Formula	Case	Theory	Remark	Result
O at an interstitial site in low-density amorphous InGaZnO₄, ρ = 5.53 g cm⁻³	site hosting a peroxo group at defect charge 0, one O neighboring Zn at 1.96 Å and In at 2.13 Å, its partner three In at 2.18, 2.24 and 2.33 Å, Fermi level at the bottom of the conduction band, with respect to 1/2 O₂	HISS	a learned potential made the glass; not checked against measurements, and a related check on crystals missed; one site in one model	formation energy (charge 0) 0.37 eV
amorphous SiO2	reaction Si-O + H2S → Si-SH + H-O of one molecule with one Si-O bond, at one 1.61 Å bond picked as typical, with the attacked Si bonded to 4 O, and the leaving O to 2 Si at an angle of 158° to the bond	transition-state theory on r²SCAN+rVV10	not checked against measurements; a learned potential made the glass; no tunnelling or back reaction	log10 of the prefactor in s⁻¹ (including the zero-point term, 25 °C) 11.6; log10 of the rate constant in s⁻¹ (once the molecule is beside the bond, 400 °C) -6.7; log10 of the rate per bond in s⁻¹ (in equilibrium with the gas at 1 bar, 400 °C) -11.4; log10 of the prefactor in s⁻¹ (including the zero-point term, 400 °C) 11.5; log10 of the rate constant in s⁻¹ (once the molecule is beside the bond, 900 °C) 1.0; log10 of the rate per bond in s⁻¹ (in equilibrium with the gas at 1 bar, 900 °C) -4.4